Calculated properties

NbAs (niobium arsenide) in I4_1md, substrate-free layer, 2.95 nm thick, parallel to the (001) plane, ordered adsorption of 8.3 F atoms per nm² on the top Nb face of an asymmetrically terminated film 20 atomic layers thick, current flow at 300 K along the in-plane <100> direction that conducts less, from projections on atom-centered spheres by r²SCAN → fraction of the ballistic conductance carried by layer 18 from the top (As) 2.1 %, fraction of the ballistic conductance carried by layer 19 from the top (Nb) 12.6 %, fraction of the ballistic conductance carried by layer 20 from the top (As) 11.4 %
Os in P63/mmc, free-standing 1.08 nm thick (0001) film, 5 atomic layers, with 7.7 O atoms/nm² adsorbed in an ordered layer on the top face, 300 K, current along [11-20], by projection on atomic spheres by r²SCAN → ballistic conductance fraction on the O adatoms 1.3 %, fraction of the ballistic conductance carried by layer 1 from the top 21.1 %, fraction of the ballistic conductance carried by layer 2 from the top 19.1 %, fraction of the ballistic conductance carried by layer 3 from the top 17.2 %, fraction of the ballistic conductance carried by layer 4 from the top 16.6 %, fraction of the ballistic conductance carried by layer 5 from the top 24.7 %
Ni in Fm-3m, substrate-free layer, 0.73 nm thick, parallel to the (110) plane, 6 atomic layers thick, [1-10] transport at 300 K, states projected onto atom-centered spheres by PBEsol → fraction of the ballistic conductance carried by layer 1 from the top 17.9 %, fraction of the ballistic conductance carried by layer 2 from the top 18.5 %, fraction of the ballistic conductance carried by layer 3 from the top 13.6 %
Nb-Al compound Nb3Al in Pm-3n, substrate-free layer, 1.5 nm thick, parallel to the (100) plane, projected on atom-centered spheres, transport at 300 K along the in-plane <100> axis of higher resistivity, slab of 11 atomic layers ending in Al/Nb planes on both sides by r²SCAN (remark: magnetic here, unlike the bulk, perhaps spuriously; functionals differ widely on its moments) → fraction of the ballistic conductance carried by layer 7 from the top (Al/Nb) 13.8 %, fraction of the ballistic conductance carried by layer 8 from the top (Nb) 7.1 %, fraction of the ballistic conductance carried by layer 9 from the top (Al/Nb) 9.4 %, fraction of the ballistic conductance carried by layer 10 from the top (Nb) 4.7 %, fraction of the ballistic conductance carried by layer 11 from the top (Al/Nb) 11.4 %
Cu in Fm-3m, substrate-free layer, 1.14 nm thick, parallel to the (110) plane, 9-atomic-layer slab, ordered N adsorption on the top side at 5.5 × 10¹⁴ atoms/cm², conduction along [1-10] at 300 K, site-projected within atomic spheres by r²SCAN (remark: the adsorbed layer is unstable against desorbing as molecules) → ballistic conductance fraction on the N adatoms 6.1 %, fraction of the ballistic conductance carried by layer 1 from the top 10.6 %, fraction of the ballistic conductance carried by layer 2 from the top 11.4 %, fraction of the ballistic conductance carried by layer 3 from the top 9.2 %, fraction of the ballistic conductance carried by layer 4 from the top 11.5 %, fraction of the ballistic conductance carried by layer 5 from the top 10.6 %
Pd2Al3 in P-3m1, free-standing 0.52 nm thick (0001) film, 5 atomic layers, both faces Al-terminated and cut 1.02 Å above the next Pd layer, 300 K, current along [11-20], by projection on atomic spheres by r²SCAN → fraction of the ballistic conductance carried by layer 1 from the top (Al) 9.0 %, fraction of the ballistic conductance carried by layer 2 from the top (Pd) 37.2 %, fraction of the ballistic conductance carried by layer 3 from the top (Al) 7.6 %
Ta in Im-3m, freestanding NW (wire axis ∥ [110], D = 1.54 nm), 48 atoms/cell, 300 K, I ∥ wire axis, site-projected within atomic spheres by r²SCAN (remark: magnetic here, unlike the bulk, perhaps spuriously; functionals differ widely on its moments) → proportion of the total ballistic conductance G_bal on atoms with reduced coordination 60.0 %
Ta2N (tantalum nitride) in P-3m1, substrate-free layer, 0.7 nm thick, parallel to the (01-11) plane, 9 atomic layers, Ta termination top and bottom, bulk-truncated d12(Ta–N) = 0.18 Å, 300 K, I ∥ [2-1-10], site-projected within atomic spheres by r²SCAN → fraction of the ballistic conductance carried by layer 1 from the top (Ta) 17.6 %, fraction of the ballistic conductance carried by layer 2 from the top (N) 2.4 %, fraction of the ballistic conductance carried by layer 3 from the top (Ta) 11.7 %, fraction of the ballistic conductance carried by layer 4 from the top (Ta) 17.4 %, fraction of the ballistic conductance carried by layer 5 from the top (N) 2.0 %
Sc-Al compound ScAl in Pm-3m, substrate-free layer, 1.86 nm thick, parallel to the (100) plane, conduction along [010] at 300 K, decomposed by atomic-sphere projection, 11 layers of atoms, each face ending in aluminum by r²SCAN → fraction of the ballistic conductance carried by layer 1 from the top (Al) 2.7 %, fraction of the ballistic conductance carried by layer 2 from the top (Sc) 17.1 %, fraction of the ballistic conductance carried by layer 3 from the top (Al) 1.6 %, fraction of the ballistic conductance carried by layer 4 from the top (Sc) 17.0 %, fraction of the ballistic conductance carried by layer 5 from the top (Al) 1.7 %, fraction of the ballistic conductance carried by layer 6 from the top (Sc) 19.8 %
Os-Al compound Os2Al3 in I4/mmm, substrate-free layer, 1.27 nm thick, parallel to the (101) plane, 21-layer slab, Al-terminated on both sides, outermost Al–Al interlayer spacing 0.59 Å before relaxation, transport along [010] at 300 K, projected onto atomic spheres by r²SCAN (remark: magnetic here, unlike the bulk, perhaps spuriously; functionals differ widely on its moments) → fraction of the ballistic conductance carried by layer 1 from the top (Al) 0.9 %, fraction of the ballistic conductance carried by layer 2 from the top (Al) 1.7 %, fraction of the ballistic conductance carried by layer 3 from the top (Os) 14.1 %, fraction of the ballistic conductance carried by layer 4 from the top (Os) 7.9 %, fraction of the ballistic conductance carried by layer 5 from the top (Al) 0.9 %, fraction of the ballistic conductance carried by layer 6 from the top (Al) 0.5 %
NbP in I41md, free-standing 1.75 nm thick (112) film, 16 atomic layers, unlike faces with the top one Nb-terminated, 300 K, current along [1-10], by projection on atomic spheres by r²SCAN (remark: magnetic here, unlike the bulk, perhaps spuriously; functionals differ widely on its moments) → fraction of the ballistic conductance carried by layer 1 from the top (Nb) 25.3 %, fraction of the ballistic conductance carried by layer 2 from the top (P) 1.5 %, fraction of the ballistic conductance carried by layer 3 from the top (Nb) 11.2 %, fraction of the ballistic conductance carried by layer 4 from the top (P) 0.5 %, fraction of the ballistic conductance carried by layer 5 from the top (Nb) 7.7 %, fraction of the ballistic conductance carried by layer 6 from the top (P) 0.4 %
TiSi (titanium silicide) in Pnma, substrate-free layer, 1.75 nm thick, parallel to the (001) plane, [010] transport at 300 K projected on atom-centered spheres, slab of 28 atomic layers, each face cut at a mixed Si–Ti layer 1.13 Å above the next such layer by r²SCAN → fraction of the ballistic conductance carried by layer 7 from the top (Si) 0.5 %, fraction of the ballistic conductance carried by layer 8 from the top (Ti) 5.0 %, fraction of the ballistic conductance carried by layer 9 from the top (Ti) 6.7 %, fraction of the ballistic conductance carried by layer 10 from the top (Si) 0.4 %, fraction of the ballistic conductance carried by layer 11 from the top (Si) 0.4 %, fraction of the ballistic conductance carried by layer 12 from the top (Ti) 6.3 %
TaN (tantalum nitride) in Fm-3m, substrate-free layer, 0.47 nm thick, parallel to the (110) plane, 3 atomic layers thick, [1-10] transport at 300 K, states projected onto atom-centered spheres by r²SCAN (remark: magnetic here, unlike the bulk, perhaps spuriously; functionals differ widely on its moments; another spin state competes) → fraction of the ballistic conductance carried by layer 1 from the top (Ta/N) 39.8 %, fraction of the ballistic conductance carried by layer 2 from the top (Ta/N) 20.5 %
HfN (hafnium nitride) in Fm-3m, substrate-free layer, 1.35 nm thick, parallel to the (100) plane, 6 atomic layers thick, [011] transport at 300 K, states projected onto atom-centered spheres by r²SCAN → fraction of the ballistic conductance carried by layer 1 from the top (Hf/N) 14.7 %, fraction of the ballistic conductance carried by layer 2 from the top (Hf/N) 20.0 %, fraction of the ballistic conductance carried by layer 3 from the top (Hf/N) 15.3 %
Pt2Si (platinum silicide) in I4/mmm, freestanding NW (wire axis ∥ [001], D = 0.63 nm), 12 atoms per unit cell, composition Pt8Si4, T = 300 K, transport along the wire axis, projected onto atomic spheres by r²SCAN → proportion of the total ballistic conductance G_bal on atoms with reduced coordination 97.0 %
Au-Al compound AuAl2 in Fm-3m, substrate-free layer, 1.1 nm thick, parallel to the (100) plane, conduction along [011] at 300 K, decomposed by atomic-sphere projection, 7 layers of atoms, each face ending in aluminum by r²SCAN → fraction of the ballistic conductance carried by layer 1 from the top (Al) 17.2 %, fraction of the ballistic conductance carried by layer 2 from the top (Au) 16.0 %, fraction of the ballistic conductance carried by layer 3 from the top (Al) 9.3 %, fraction of the ballistic conductance carried by layer 4 from the top (Au) 15.0 %
Co-Al compound CoAl in Pm-3m, substrate-free layer, 1.84 nm thick, parallel to the (100) plane, conduction along [010] at 300 K, decomposed by atomic-sphere projection, 13 layers of atoms, each face ending in aluminum by PBEsol → fraction of the ballistic conductance carried by layer 5 from the top (Al) 0.6 %
Os-Al compound OsAl in Pm-3m, substrate-free layer, 2.97 nm thick, parallel to the (110) plane, 14 atomic layers thick, [001] transport at 300 K, states projected onto atom-centered spheres by r²SCAN → fraction of the ballistic conductance carried by layer 7 from the top (Al/Os) 6.9 %
MoSi2 (molybdenum silicide) in I4/mmm, substrate-free layer, 1.17 nm thick, parallel to the (001) plane, atomic layers: 9, termination: Si on Mo (both surfaces), as-cut outer layer spacing: 1.29 Å, adsorbate: N (ordered, top surface, 9.7 atoms/nm²), temperature: 300 K, current direction: [010], projection: atomic spheres by r²SCAN → fraction of the ballistic conductance carried by layer 6 from the top (Si) 1.2 %, fraction of the ballistic conductance carried by layer 7 from the top (Si) 0.7 %, fraction of the ballistic conductance carried by layer 8 from the top (Mo) 26.7 %, fraction of the ballistic conductance carried by layer 9 from the top (Si) 8.8 %